First-principles data

- near-interface O vacancy in SiO$_2$/Si$_3$N$_4$, at a depth of 2.6 Å in amorphous SiO$_2$ from interface 2, 2-fold coordinated by Si, E$_F$ = E$_{VBM}$ of a-Si$_3$N$_4$, relative to molecular O$_2$: HSE (remark: one site in one model; not converged with the cell's size; not checked against measurements) formation energy (charge +2) 3.22 eV
- amorphous In-Ga-Zn oxide (In:Ga:Zn = 1:2:1), Ga atom (bonded to 4 O at 1.82 to 1.91 Å) (the lower in coupling of 2 such), defect-free, quenched sample 1: HSE06 on r2SCAN geometries (remark: such values missed their lab check; a learned potential made the glass) quadrupole coupling C_Q of ⁷¹Ga 22.0 MHz
- gaseous C6F5⁺, cation of: pentafluorophenyl radical: ωB97M-V//ωB97X-D3(BJ) (remark: a ground state's spin is unsure; spin-contaminated) ground-state spin multiplicity 1
- bare Ru(0001) slab, HfCl4 adsorbed on a full inhibitor layer of diethyl disulfide (bound by Et2S2 → 2 C2H5S*; 2.5 per nm²), simulation cell cross-section 1.57 nm²: r2SCAN+rVV10 (remark: it binds more strongly between the inhibitors; the inhibitors move aside, over an unknown barrier) shortest distance from the molecule's Cl to the surface's Ru 2.58 Å, shortest distance from the molecule's Hf to an inhibitor's S 2.65 Å, height of the precursor's Hf above the undisturbed layer's top heavy atom 0.2 Å, net Bader charge of the adsorbed molecule -0.18 e